Within r²SCAN, La4Sn5Ge2 (#10) is found to have an elastic constant (C46) of 4.9 GPa. Within r²SCAN, La3Co2In3 (#12) is found to have an elastic constant (C11) of 99.5 GPa, an elastic constant (C12) of 53.9 GPa, an elastic constant (C13) of 19.6 GPa, an elastic constant (C22) of 120 GPa, an elastic constant (C23) of 45.5 GPa and an elastic constant (C33) of 129 GPa. Within r²SCAN, NbWSi4 (#12) is found to have an elastic constant (C44) of 210 GPa, an elastic constant (C55) of 187 GPa, an elastic constant (C66) of 209 GPa, an elastic constant (C15) of -0.6 GPa, an elastic constant (C25) of -17.0 GPa and an elastic constant (C35) of 53.4 GPa. BiPtF7 (#14) was studied in r²SCAN, where its elastic constant (C46) equals -18.0 GPa. Within r²SCAN+rVV10, Sr2Ca3As4 (#14) is found to have an elastic constant (C11) of 81.1 GPa, an elastic constant (C12) of 22.4 GPa, an elastic constant (C13) of 29.2 GPa, an elastic constant (C22) of 94.2 GPa, an elastic constant (C23) of 31.6 GPa and an elastic constant (C33) of 100 GPa. CaV2O4 (#1) was studied in r²SCAN+U, where its elastic constant (C11) equals 223 GPa, its elastic constant (C12) equals 127 GPa, its elastic constant (C13) equals 107 GPa, its elastic constant (C22) equals 230 GPa, its elastic constant (C23) equals 118 GPa and its elastic constant (C33) equals 243 GPa. Within r²SCAN, hexagonal NiSe (P63/mmc) is found to have an elastic constant (C11) of 166 GPa, an elastic constant (C12) of 72.0 GPa, an elastic constant (C13) of 66.1 GPa, an elastic constant (C33) of 131 GPa and an elastic constant (C44) of 39.4 GPa. Within r²SCAN+rVV10, C28H16Cu2F8N2O10 (P-1) is found to have an elastic constant (C11) of 27.3 GPa, an elastic constant (C12) of 13.7 GPa, an elastic constant (C13) of 17.0 GPa, an elastic constant (C22) of 63.2 GPa, an elastic constant (C23) of 27.9 GPa and an elastic constant (C33) of 39.9 GPa.